Crystal; Symmetry; Theory; CBM effective mass [mₑ]
C1 N4 Si2; Aea2; r2SCAN meta-GGA; 1.10
Ag2 Ge1 O6 Sc2; C2/m; r2SCAN meta-GGA; 0.64
BaB2Se4; Cccm; r2SCAN+rVV10; 0.54
C2H9N5O7; P-1; r2SCAN+rVV10; 33.00
Ca2 O4 Pu1; Pbam; r2SCAN meta-GGA; 15.00
Rb4 Sc3 Te8 U1; R-3m; r2SCAN+rVV10; 0.66
Ba3 Ge2 Mn1 O8; P-3m1; r2SCAN+U; 0.40
Fe1 O3 Sc1; Pnma; r2SCAN+U; 3.40
C14H14ClNO2S; P-1; r2SCAN+rVV10; 3.80
Hf1 Pu2 Se6 Tl2; C2/m; r2SCAN+rVV10; 7.10
Cd2 Cl9 Rb3 Sr1; P-3m1; r2SCAN+rVV10; 0.40
Au1 K2 P1; Cmcm; r2SCAN+rVV10; 0.30
Ba1 Cl6 Pu1; R-3; r2SCAN+rVV10; 39.00
Sn3B4O9; P21/c; r2SCAN meta-GGA; 1.40
Cl6 Co1 In1 K1; C2; r2SCAN+U+rVV10; 25.00
As3 Ba3 Sc1; P21/c; r2SCAN+rVV10; 1.40
Li1 Np2 Rb2 S6; C2/m; r2SCAN+rVV10; 4.10
AgHfTeO6; C2/c; r2SCAN meta-GGA; 2.40
F2 O1 V1; P1; r2SCAN+U; 16.00
Ca1 Np1 O6 Tc1; P-31c; r2SCAN meta-GGA; 9.50
RbAg2IrCl6; R-3; r2SCAN+rVV10; 6.30
Ce1 O5 Te1; C2/c; r2SCAN meta-GGA; 15.00
Be1 O6 V2; C2/c; r2SCAN meta-GGA; 2.90
Cl5 Cr1 Cs2; P4/mmm; r2SCAN+U+rVV10; 1.00